Simulation summary

compound; symmetry; system; theory; result
B3 zinc(II) oxide; -; biaxially strained by -1% in the (111) plane; DFT-PBE; min. optical phonon freq. at Γ (imag. as negative) 368.7 cm-1
orthorhombic W2Si3Ge; Amm2; biaxially strained by +1.6% in the (001) plane; DFT (LDA); density of states within about 0.2 eV of the Fermi energy 0.117 states/eV per atom